Simulation summary

## triclinic C6H4BF3N2Se (P-1)
r2SCAN+rVV10 results
B-site Vzz: 0.28 ×10²¹ V/m²
B quadrupolar asymmetry parameter ηQ: 0.18
B quadrupolar coupling magnitude: 0.276 MHz
highest-frequency B NQR line: 0.139 MHz
Se-site Vzz: 48.1 ×10²¹ V/m²
Se quadrupolar asymmetry parameter ηQ: 0.67

## orthorhombic VCoB (Cmcm)
r2SCAN results
N(EF): 0.62 per eV per atom

## orthorhombic LaBO3 (Cmcm)
HSE06 results
calculated band-gap energy: 6.5 eV

## tetragonal Ba3Np2O7 (I4/mmm)
r2SCAN results
calculated band-gap energy: 1.2 eV